DFT results

Formula	Space group	Method	Ratio of POP to total scattering rate for electrons in the pristine crystal at T = 900 K [%]	n-type power factor anisotropy at 900 K (AMSET, best-axis peak over worst-axis value at the same doping)	Peak n-type thermoelectric power factor S²σ at 900 K along the most favorable axis, from AMSET [μW/(cm K²)]	AMSET n-type conductivity at 900 K for n = 10¹⁹ cm⁻³ [S/cm]	Electron mobility at n = 10¹⁹ cm⁻³ and 900 K (AMSET) [cm² V⁻¹ s⁻¹]
ilmenite-type ZnSnO3	R-3	AMSET without the carriers' screening of phonons (r2SCAN's bands fitted to HSE06's, with spin-orbit coupling)	99	1.1	2.7	31	19
cesium yttrium zinc telluride (CsYZnTe3)	Cmcm, no. 63	AMSET without the carriers' screening of phonons (r2SCAN's bands fitted to HSE06's, with spin-orbit coupling)	98	419.0	15.9	10	6
Mg2SeS	P-4m2	AMSET without the carriers' screening of phonons (r2SCAN's bands fitted to HSE06's, with spin-orbit coupling)	97	1.2	4.5	34	21
Zn2TeSe	P-4m2	AMSET without the carriers' screening of phonons (r2SCAN's bands fitted to HSE06's, with spin-orbit coupling)	96	1.0	5.9	126	79
lead bismuth sulfide (PbBi2S4)	Pnma, no. 62	AMSET without the carriers' screening of phonons (r2SCAN's bands fitted to HSE06's, with spin-orbit coupling)	94	30.2	7.7	11	7
strontium lanthanum oxide (SrLa2O4)	Fd-3m, no. 227	AMSET without the carriers' screening of phonons (r2SCAN's bands fitted to HSE06's, with spin-orbit coupling)	100	1.0	4.3	7	4
RbYTe2	P63/mmc	AMSET without the carriers' screening of phonons (r2SCAN's bands fitted to HSE06's, with spin-orbit coupling)	96	9.0	18.2	12	7
Bi2Mg4O9	P-3c1	AMSET without the carriers' screening of phonons (r2SCAN's bands fitted to HSE06's, with spin-orbit coupling)	99	1.1	2.9	20	12
tin tungsten oxide (SnW2O8)	P2/c, no. 13	AMSET without the carriers' screening of phonons (r2SCAN's bands fitted to HSE06's, with spin-orbit coupling)	98	4.8	3.3	4	2
indium molybdenum oxide (In2MoO6)	P42/mnm, no. 136	AMSET without the carriers' screening of phonons (r2SCAN's bands fitted to HSE06's, with spin-orbit coupling)	99	3.7	4.7	7	4
CdAlSbS	R3m, no. 160	AMSET without the carriers' screening of phonons (r2SCAN's bands fitted to HSE06's, with spin-orbit coupling)	97	1.4	9.0	102	64
Ruddlesden-Popper dibarium stannate	-	AMSET without the carriers' screening of phonons (r2SCAN's bands fitted to HSE06's, with spin-orbit coupling)	98	3.4	2.4	11	7
BaTe3O7	P21/c, no. 14	AMSET without the carriers' screening of phonons (r2SCAN's bands fitted to HSE06's, with spin-orbit coupling)	96	7.3	2.3	1	0.0
aluminum molybdenum oxide (Al2MoO6)	P42/mnm, no. 136	AMSET without the carriers' screening of phonons (r2SCAN's bands fitted to HSE06's, with spin-orbit coupling)	99	3.7	4.9	4	3
cesium zinc gold selenide (CsZnAuSe2)	Cmme, no. 67	AMSET without the carriers' screening of phonons (r2SCAN's bands fitted to HSE06's, with spin-orbit coupling)	96	2.8	14.2	12	7
Mg2PbSiP4	I-4, no. 82	AMSET without the carriers' screening of phonons (r2SCAN's bands fitted to HSE06's, with spin-orbit coupling)	98	1.1	10.3	46	29